Calculated properties

Compound; System; Method; Minimum non-bonding separation of adsorbate Zr from surface F [Å]; Largest change in Zr-C bond length on adsorption [Å]; Largest change in Zr-N bond length on adsorption [Å]
ZrCp(NMe2)3 adsorbed on β-Si3N4(0001) with 6.0 F and 6.0 NH per nm²; coverage 0.67 per nm², intact; r²SCAN+rVV10; 3.59; -0.049; 0.033